When Ir2Ni(0 1 0) surface (space group Immm) (film thickness 12.9 Å) is calculated with optB88-vdW, the density of states within about 0.2 eV of the Fermi level is 1.302 states/eV per atom.
We ran DFT-PBEsol on Heusler GdCu2In and found that its density of states within about 0.2 eV of the Fermi level is 0.376 states/eV per atom, its mean Fermi velocity is 6.424 10⁵ m/s, its spin polarisation near the Fermi level is -17.01 % and its largest spin moment on one atom is 6.987 μB.
When the (101) surface of Mg4Sc5Rh (space group P4/mmm) (9.6 Å film) is calculated with AM05 (remark: doubtful), the density of states within about 0.2 eV of the Fermi level is 1.437 states/eV per atom.
When CaNiGe(1 0 0) surface (space group P4/nmm) (film thickness 6.2 Å) is calculated with DFT-PBEsol, the density of states within about 0.2 eV of the Fermi level is 0.654 states/eV per atom.
When SrPd2In(10-10) surface (space group P63/mmc) (film thickness 7.9 Å) is calculated with r2SCAN+SOC (remark: doubtful), the density of states within about 0.2 eV of the Fermi level is 0.509 states/eV per atom.
When Hf4TiN5 (space group I4/m) is calculated with DFT-PBEsol, the density of states within about 0.2 eV of the Fermi level is 0.365 states/eV per atom, the shear modulus (Hill average) is 168.9 GPa, the Young's modulus (Hill average) is 422.2 GPa, the elastic constant C11 is 567.1 GPa, the elastic constant C12 is 157.3 GPa and the elastic constant C13 is 114.6 GPa.
We ran DFT (LDA) on D019 Ti3In(10-10) surface (film thickness 10.1 Å) and found that its density of states within about 0.2 eV of the Fermi level is 1.521 states/eV per atom.
When WNi3(10-10) surface (space group P63/mmc) (film thickness 8.7 Å) is calculated with DFT (LDA), the density of states within about 0.2 eV of the Fermi level is 0.781 states/eV per atom.
We ran DFT-HSE06 on NiSe(0 0 1) surface (space group P42/mnm) (film thickness 10.7 Å) and found that its density of states within about 0.2 eV of the Fermi level is 0.465 states/eV per atom.
When the (100) surface of Ir3RhAl4 (space group I4/mmm) (8.4 Å film) is calculated with DFT-r2SCAN, the density of states within about 0.2 eV of the Fermi level is 0.397 states/eV per atom.
When an atomically thin sheet of Ga2S2Te (space group R-3m) (thickness of 2 layers) is calculated with r2SCAN+D3(BJ), the density of states within about 0.2 eV of the Fermi level is 0.217 states/eV per atom.
When Ba4Mg3Ag(1 1 0) surface (space group P4/mmm) (film thickness 11.9 Å) is calculated with DFT-r2SCAN, the density of states within about 0.2 eV of the Fermi level is 0.983 states/eV per atom.
We ran EV93 on V4AuAlC2 (space group P-6m2) and found that its density of states within about 0.2 eV of the Fermi level is 0.506 states/eV per atom.
When AuBi(10-10) surface (space group P63/mmc) (film thickness 4.0 Å) is calculated with HSEsol, the density of states within about 0.2 eV of the Fermi level is 0.215 states/eV per atom.
When Sc4RuCu2Ga(10-10) surface (space group R-3m) (film thickness 3.9 Å) is calculated with DFT-HSE06, the density of states within about 0.2 eV of the Fermi level is 0.536 states/eV per atom.
We ran DFT-HSE06 on Ti3N(10-10) surface (space group R-3c) (film thickness 5.9 Å) and found that its density of states within about 0.2 eV of the Fermi level is 0.666 states/eV per atom.
When AlCu (space group P21/m) is calculated with vdW-DF-C09, the density of states within about 0.2 eV of the Fermi level is 0.255 states/eV per atom and the mean Fermi velocity is 10.13 10⁵ m/s.
When La2CoRhO6(11-20) surface (space group R-3) (film thickness 8.4 Å) is calculated with DFT-PBEsol, the density of states within about 0.2 eV of the Fermi level is 0.517 states/eV per atom, the spin polarisation near the Fermi level is -77.03 % and the largest spin moment on one atom is 2.198 μB.
When CaZnGe(10-10) surface (space group P-62m) (film thickness 6.0 Å) is calculated with HISS, the density of states within about 0.2 eV of the Fermi level is 0.522 states/eV per atom.
When Ca3PtAl3Sn2(10-10) surface (space group P-62m) (film thickness 6.3 Å) is calculated with DFT-HSE06 (remark: doubtful), the density of states within about 0.2 eV of the Fermi level is 0.555 states/eV per atom.
When TlSe-type In0.5Ga0.5Se (space group I4/mcm) is calculated with DFT-r2SCAN, the density of states within about 0.2 eV of the Fermi level is 0.088 states/eV per atom.
When GdCr2Si2 (space group I4/mmm) is calculated with DFT-PBEsol, the density of states within about 0.2 eV of the Fermi level is 0.936 states/eV per atom, the spin polarisation near the Fermi level is 39.41 % and the largest spin moment on one atom is 6.984 μB.
We ran DFT-HSE06 on Sc4RhNi2(0001) surface (space group R-3m) (film thickness 7.2 Å) and found that its density of states within about 0.2 eV of the Fermi level is 0.531 states/eV per atom.
When YRh2Ga2(1 0 0) surface (space group P4/nmm) (film thickness 4.2 Å) is calculated with BEEF-vdW (remark: doubtful), the density of states within about 0.2 eV of the Fermi level is 0.602 states/eV per atom.